First-principles data

Formula & Symmetry & Theory & Cell volume per atom [Å3/atom] \\
\hline
V3Ru & Pm-3n & LAK & 14 \\
LuCo2Ge2 & I4/mmm & DFT-r2SCAN & 15 \\